First-principles data

| Formula | Symmetry | Theory | ρ [g/cm3] | Formation energy with respect to competing phases [meV atom⁻¹] | Density of states at the Fermi level [per eV per atom] | lab value |
|---|---|---|---|---|---|---|
| Ti2AlN | P63/mmc | DFT-r2SCAN | 4.32 | -40 | 0.46 | density 4.3 g/cm³ |